Formula & System & Method & Remark & Cl contribution to the conduction band minimum [%] & CBM spin splitting (minority − majority) [eV] \\
\hline
Cl-substituted 2H-WS$_2$ (P63/mmc, 6.25% of the S sublattice, 2.3×10²¹ dopants/cm³) & layered bulk, neutral dopants in a periodic supercell, undoped r2SCAN+rVV10 lattice parameters, without SOC & LAK on r2SCAN+rVV10 geometries & not checked against measurements; dopant states pin the Fermi level, so the carrier count is an estimate & 3.9 & 0.131 \\